Simulation summary

crystal, case, functional, remark, energy of the transition state relative to the gas-phase reactant [eV], "energy of the transition state less that on the clean surface, both relative to the gas [eV]"
the reaction MoO2Cl2* → MoO2Cl* + Cl* on Mo(110) precovered with 5.3 Cl per nm², 1.12 nm² cell, RPBE//rev-vdW-DF2, "the layer rearranges into a higher form than its reference, and a lower one may exist", -1.16, 1.23